Calculated properties

Formula & Space group & System & Theory & Remark & Result \\
\hline
Ag2CuIn4 & C2/m & (001) surface, 16.2 Å film & r²SCAN & - & mean distance to the nearest neighbour 2.683 Å; distance between the film's outermost nuclei 14.13 Å; shortest distance between two atoms 2.651 Å \\
tetragonal Rh$_5$Pt & P4/mmm & - & PBEsol & - & formation energy -0.01 eV per atom \\
Rh$_4$Pt$_5$ & - & (110) film, about 12 Å thick ({100} on the underlying cubic axes), with Pd for the outermost Pt & PBEsol & - & mean distance to the nearest neighbour 2.664 Å; height between the outermost atoms 9.564 Å; distance from a replaced site to the nearest atom of the rest of the film 2.693 Å \\
tetragonal SrPdZnGa$_2$(100) surface & I$\bar{4}$m2 & 8.7 Å film & BEEF-vdW & doubtful & density of states within about 0.2 eV of the Fermi level 0.590 states/eV per atom \\
tetragonal Ga$_2$Se$_2$Te & I4$_1$md & $\mathrm{Ag_{Ga}}$, 1 in 12 & DSH & doubtful & net spin moment of the cell 0.500 μB; largest spin moment on one atom 0.438 μB \\
LuCuAs2 & P4/nmm & (100) surface, 3.8 Å film & mBEEF & doubtful & work function 4.51 eV \\
hexagonal Co$_6$BGe$_2$ & P$\bar{6}$2m & $\mathrm{Zn_{Ge}}$, 1 in 6 & PET-OMat-S (machine-learned potential) & - & substitution energy 0.57 eV \\
chalcostibite copper antimony disulphide & Pnma & vanadium substitutional on Cu, 1 in 8 & N12 & - & net spin moment of the cell 1.938 μB; largest spin moment on one atom 1.696 μB \\
tetragonal La$_2$NiN$_2$ & I4/mmm & $\mathrm{Ni_{N}}^{0}$, 25-atom cell, from the pure elements & r2SCAN+rVV10 & - & formation energy 4.61 eV \\
trigonal HfZrSe$_2$Te$_2$ & P$\bar{3}$m1 & $\mathrm{Hf_{Zr}}^{0}$, 48-atom cell & HSE06+D3(BJ) & - & density of states within about 0.4 eV of the Fermi level 0.084 states/eV per atom \\
BaSrCuGe & R3m & (11-20) surface, 6.5 Å film & r2SCAN+rVV10 & - & density of states within about 0.2 eV of the Fermi level 0.575 states/eV per atom \\
monoclinic Y$_5$ScN$_6$ & C2/m & - & HSE06 & - & calculated band gap 1.07 eV \\
rhombohedral HgAsP & R3m & - & PBEsol & - & volume 23.6 Å³ per atom \\
monoclinic YSeO$_3$F(001) surface & P2$_1$/c & 7.0 Å film & PBEsol & - & ionization potential 6.61 eV \\
rhombohedral CdZn$_5$Te$_6$ & R3 & $\mathrm{V_{Te}}^{0}$ (site 3 of 4), 24-atom cell, from the pure elements & r2SCAN+SOC & doubtful: it includes the strain energy of another functional's geometry & formation energy 3.37 eV \\
Ga7P3As2Sb2 & Cm & - & PBEsol & - & bulk modulus 69 GPa \\